rubidium cadmium scandium bromide (RbCd₂ScBr₈) [#12] was studied in r²SCAN+rVV10, where its electron DOS mass mde equals 1.7 m₀, its electron effective density of states (Nc) at 300 K equals 5.7e+19 cm^-3, its energy offset of the second conduction band from the first equals 0.39 eV, its mh* equals 4.0 m₀, its density of states effective mass of holes equals 3.9 m₀ and its effective valence band density of states (300 K) equals 2e+20 cm^-3.
the Pd-Tl compound PdTl₂ [#140] was studied in r2SCAN, where its 11 component of the elastic stiffness tensor in Voigt notation equals 81.6 GPa, its 12 component of the elastic stiffness tensor in Voigt notation equals 62.8 GPa, its 13 component of the elastic stiffness tensor in Voigt notation equals 53.0 GPa, its 33 component of the elastic stiffness tensor in Voigt notation equals 89.0 GPa, its 44 component of the elastic stiffness tensor in Voigt notation equals 17.5 GPa and its 66 component of the elastic stiffness tensor in Voigt notation equals 25.9 GPa.
Within r²SCAN+U, CoMoO₃(SeO₃)·H₂O [#2] is found to have an occupation n_4p per Se atom of 2.1, a centre of gravity of the occupied Se 4p states with respect to the top of the valence band of -5.05 eV, an occupation n_2p per O atom of 4.9 and a centre of gravity of the occupied O 2p states with respect to the top of the valence band of -3.28 eV.
Within r2SCAN, MoPt₂GeSi₂ [#26] is found to have a mean Bader atomic volume of molybdenum of 14.8 Å^3, a mean Bader atomic volume of platinum of 19.6 Å^3, a mean Bader atomic volume of germanium of 13.7 Å^3 and a mean Bader atomic volume of silicon of 11.6 Å^3.
Within r2SCAN, Ag2ScGaS4 [I-4] is found to have a bulk modulus B0 of 64 GPa.
the Ir-In-Ga compound IrInGa₂ [#63] was studied in r2SCAN, where its interband part of Im ε(ω) at a photon energy of 0.5 eV equals 31, its interband part of Im ε(ω) at a photon energy of 0.75 eV equals 35, its interband part of Im ε(ω) at a photon energy of 1 eV equals 39, its interband part of Im ε(ω) at a photon energy of 1.25 eV equals 25, its interband part of Im ε(ω) at a photon energy of 1.5 eV equals 20 and its interband part of Im ε(ω) at a photon energy of 2 eV equals 21.
Within r²SCAN+SOC, potassium barium lead oxide (K₂BaPb₃O₈) [#160] is found to have an electronic band gap at the r2SCAN+SOC level of 1.34 eV.
Within r2SCAN, strontium iridium silicide (SrIr₂Si₂) [#139] is found to have a bulk modulus B0 of 115 GPa.
Within r2SCAN, Ca3MoN4 [Pmn21] is found to have a mean Bader effective charge QB of Ca of 1.48 e, a mean Bader effective charge QB of Mo of 2.18 e and a mean Bader effective charge QB of N of -1.65 e.
Within r2SCAN, LaRh2Ge2 [I4/mmm] is found to have a calculated bandgap of 0.00 eV.
Within r2SCAN, the Sc-Pd-Ag compound Sc₃Pd₂Ag₃ [#189] is found to have an interband part of Im ε(ω) at a photon energy of 0.5 eV of 87, an interband part of Im ε(ω) at a photon energy of 0.75 eV of 42, an interband part of Im ε(ω) at a photon energy of 1 eV of 30, an interband part of Im ε(ω) at a photon energy of 1.25 eV of 20, an interband part of Im ε(ω) at a photon energy of 1.5 eV of 23 and an interband part of Im ε(ω) at a photon energy of 2 eV of 14.
rubidium thallium manganese sulfide (RbTl₂MnS₄) [#121] was studied in r²SCAN+rVV10, where its average volume per atom equals 25.6 Å3/atom.